Task: estimate the DD-RSH-CAM result for a titanium antisite on the strontium site in SrTiN2 [#129] (remark: further charges may be stable).
Answer: charge-state transition level (2+/1+) referenced to the VBM 1.30 eV and charge-state transition level (2+/1+) under the CBM 1.03 eV

Q: What does r²SCAN with spin–orbit coupling give for CrPd6Au [#123]?
A: The Cr orbital moment for magnetization along the c axis is 0.007 μB and the chromium orbital moment m_orb for S ∥ a is 0.018 μB.

Q: What does r²SCAN give for ZrPd5Pt2 [#55]?
A: The EFG V_zz (Pt) is -6.90 ×10²¹ V/m² and the EFG asymmetry (Pt) is 0.78.

Q: What does r²SCAN give for the 193Ir Mössbauer spectrum of SrMgIr2Ga2 [#164]?
A: The Mössbauer quadrupole splitting of iridium is -0.20 mm/s, the EFG V_zz (Ir) is -1.32 ×10²¹ V/m² and the EFG asymmetry (Ir) is 0.00.

Task: estimate the r²SCAN+rVV10 result for the 193Ir Mössbauer spectrum of KIrH2Cl8 [#2].
Answer: Mössbauer quadrupole splitting of iridium 4.16 mm/s, EFG V_zz (Ir) 24.6 ×10²¹ V/m² and EFG asymmetry (Ir) 0.77

Q: What does r²SCAN give for Ti2VAuN [P4/mmm]?
A: The EFG V_zz (Au) is -1.52 ×10²¹ V/m², the EFG asymmetry (Au) is 0.00, the size of the Au NMR quadrupolar coupling C_Q is 20.2 MHz and the position of the highest-frequency peak in the gold NQR spectrum is 10.1 MHz.

Q: What does r²SCAN give for the 193Ir Mössbauer spectrum of Zr6IrAl2 [P-62m]?
A: The Mössbauer quadrupole splitting of iridium is 7.31 mm/s, the EFG V_zz (Ir) is 47.4 ×10²¹ V/m² and the EFG asymmetry (Ir) is 0.00.

Q: What does r²SCAN give for Rb2CoTe3O12 [#166]?
A: The average net Bader charge per Rb atom is 0.91 e, the average net Bader charge per Co atom is 1.76 e, the average net Bader charge per Te atom is 3.46 e and the average net Bader charge per O atom is -1.16 e.

Task: estimate the HSE06 with spin–orbit coupling result for holes in Ba3Bi2O6 [P-1] (remark: The holes are so heavy that they may hop rather than move in bands, which the calculation assumes).
Answer: maximum power factor divided by relaxation time at 600 K 3.9 ×10¹⁰ W/(m K² s) and maximum power factor divided by relaxation time at 900 K 4.4 ×10¹⁰ W/(m K² s)

Task: estimate the r²SCAN result for CaTaIr2 [#123].
Answer: EFG V_zz (Ir) -7.42 ×10²¹ V/m² and EFG asymmetry (Ir) 0.00

Task: estimate the r²SCAN result for Pd3Au2Sb2 [#12].
Answer: EFG V_zz (Au) -8.68 ×10²¹ V/m², EFG asymmetry (Au) 0.53, size of the Au NMR quadrupolar coupling C_Q 115 MHz and position of the highest-frequency peak in the gold NQR spectrum 60.1 MHz

Task: estimate the revTPSS result for Rb [Im-3m].
Answer: G_iso 0.955 GPa, orientation-averaged Young's modulus 2.56 GPa, isotropic Poisson's ratio 0.338, elastic constant C11 3.0 GPa, elastic constant C12 2.5 GPa and elastic constant C13 2.5 GPa
Experimentally, Rb (Im-3m) has a shear modulus of 0.91 GPa (bcc), a Young's modulus of 2.35 GPa (bcc, 300 K, annealed), a Poisson's ratio of 0.3 (bcc), a C11 of 3 GPa (bcc, 298 K) and a C12 of 2.44 GPa (bcc).

Task: estimate the r²SCAN result for LaNb4S8 [C2/m].
Answer: net spin moment 0.00 μB/atom

Q: What does r²SCAN with HSE06 band edges give for a nitrogen antisite on the fluorine site in Y(CN2)F [#11]?
A: The charge-state transition level (2+/1+) referenced to the VBM is 0.16 eV.

Q: What does r²SCAN give for Al3O3(PO4) [#160] (remark: signs depend on the cell's orientation)?
A: The electro-optic tensor element r33 is -0.27 pm/V.

Task: estimate the r²SCAN with HSE06 band edges result for an iron dopant on a titanium site in Ba4Ti3O10 [#42] (8c position, (x, y, z) = (0, 0.14, 0.49), growth chemical potentials minimizing the defect's E_form).
Answer: ΔH_f (E_F = E_VBM + E_g/2) 0.20 eV